DFT results

[r2SCAN+rVV10] α-cristobalite SiO2(101) with a single-silanol density of 4.9 nm⁻², reaction O-SiH2(NEt2)* + NH3 → O-SiH(NH2)(NEt2)* + H2 (co-reactant's ligand exchange; following O-H* + SiH2(NEt2)2 → O-SiH2(NEt2)* + HNEt2; the grafted Si is bonded to one O of the surface), 1.63 nm² supercell: E_HOMO (slab, vs. vacuum, after reaction, any gas product removed) = -5.28 eV, E_LUMO of the reacted slab vs. vacuum (any gas-phase product removed) = -1.07 eV, μ_after − μ_before for the surface in this step (per cell, outward component, without any gaseous product) = -0.03 e Å